First-principles data

r2SCAN+rVV10 run on hexagonal La5Ge3 (space group No. 193) finished: ρ_calc = 6.27 g/cm^3, signed distance to the hull of all other phases (positive above) = 38 meV/atom, E_coh = 4.98 eV per atom, N(E_F) = 0.68 per eV per atom
DFT-r2SCAN run on orthorhombic Co2HfSi (space group No. 62) finished: ρ_calc = 10.17 g/cm^3, signed distance to the hull of all other phases (positive above) = 109 meV/atom, E_coh = 5.65 eV per atom, N(E_F) = 0.62 per eV per atom